DFT results

compound  symmetry  method  result
ErTaC$_2$  R$\bar{3}$m, no. 166  r²SCAN  magnetic moment per atom 0.74 Bohr magnetons per atom
CsPbI3  Pm-3m  HSE06  calculated E$_g$ 1.67 eV